Computed values

* HNbSe2 in R3m: r²SCAN+rVV10 hole mass (in the ab plane) 0.92 m_e, hole mass (along c) 1.5 m_e
* TaCu5Zn4 intermetallic in P4/mmm: DFT (r2SCAN) colour CIELAB (L*) 81, colour CIELAB (a*) 12, colour CIELAB (b*) 21, colour CIELAB (C*) 24